We ran rVV10 on monoclinic AuAsSe [Cm, monoclinic] and found that its calculated Eg is 0.0 eV.